Simulation summary

[DFT (r2SCAN)] Bi2TeO6 in Aea2: longest distance from O to its first shell of neighbours = 2.400 Å